## CuCoNi2 [R-3m]
EAM (force field) results
lowest optical phonon frequency at Γ (imaginary shown as negative): 94.11 cm-1

## TiTaWCo9 [P4mm]
MACE-MPA-0 (machine-learned potential) results
lowest optical phonon frequency at Γ (imaginary shown as negative): 92.32 cm-1

## MoAl2 [P4/mmm, no. 123]
r²SCAN results
lowest optical phonon frequency at Γ (imaginary shown as negative): 161.9 cm-1

## PbZnSeTe [R3m]
PET-MAD-S 1.6 (machine-learned potential) results
lowest optical phonon frequency at Γ (imaginary shown as negative): 24.25 cm-1

## Zn3InScO6 [R3m, no. 160]
MACE-MPA-0 (machine-learned potential) results
lowest optical phonon frequency at Γ (imaginary shown as negative): 53.60 cm-1

## WMoO6 [P4/nmm], +1% biaxial strain in the (110) plane, other dimensions held
PET-MAD-S 1.6 (machine-learned potential) results
lowest optical phonon frequency at Γ (imaginary shown as negative): -223.8 cm-1

## ordered InGa0.5Al0.5S3 [P-6m2, no. 187]
GGA-PBE results
lowest optical phonon frequency at Γ (imaginary shown as negative): -122.4 cm-1

## CaZnNI [R3m, no. 160]
SevenNet-0 (machine-learned potential) results
lowest optical phonon frequency at Γ (imaginary shown as negative): 63.24 cm-1

## Cd2AgZn [Fm-3m, no. 225]
PET-OMAD-S (machine-learned potential) results
lowest optical phonon frequency at Γ (imaginary shown as negative): 95.70 cm-1

## WHfCSi [R3m, no. 160]
PET-OMAD-S (machine-learned potential) results
remark: doubtful: it relaxed to a cell whose proportions differ from the given one's by over 8%
lowest optical phonon frequency at Γ (imaginary shown as negative): 114.1 cm-1

## HfCrN2 [P-6, no. 174]
PET-OMat-S (machine-learned potential) results
remark: not the ground state
lowest optical phonon frequency at Γ (imaginary shown as negative): 121.7 cm-1

## KBiO2 [R-3m]
r²SCAN results
lowest optical phonon frequency at Γ (imaginary shown as negative): -91.62 cm-1